In experiments on CuS2 (pyrite, Pa-3), the band gap is 0 eV (a metal, no gap). With HISS, we obtain for CuS2 (R-3m) a calculated band gap of 0.00 eV.